DFT results

Q: What does optB88-vdW//rev-vdW-DF2 give for the reaction AlF* + H* → Al* + HF* on Mo(111) (remark: the same calculation in rev-vdW-DF2 missed its lab check)?
A: The activation energy E<sub>a</sub> (reference: reactants adsorbed separately) is 2.14 eV.

Q: What does RPBE//rev-vdW-DF2 give for c-[C(CHCH<sub>2</sub>)CHCHCHCH]* + O* → c-[C(CHCH)CHCHCHCH]* + OH* on Ru(10-11)?
A: The activation energy E<sub>a</sub> (reference: reactants adsorbed separately) is 1.43 eV.

Task: estimate the rev-vdW-DF2 result for the elementary step N<sub>2</sub>H<sub>4</sub>* + F* ⟶ NH<sub>2</sub>NH* + HF* on F-precovered Ir(111) at 7.8 F per nm² (1.03 nm² of surface per periodic cell) (remark: this method missed its lab check on clean surfaces' barriers; a lower minimum lies just before the saddle).
Answer: activation energy E<sub>a</sub> (reference: reactants adsorbed separately) 0.54 eV

Task: estimate the RPBE//rev-vdW-DF2 result for c-[CCCH<sub>2</sub>CH<sub>2</sub>CCHCHCH<sub>2</sub>]* + O* → c-[CCCH<sub>2</sub>CHCCHCHCH<sub>2</sub>]* + OH* on Rh(211).
Answer: activation energy E<sub>a</sub> (reference: reactants adsorbed separately) 1.35 eV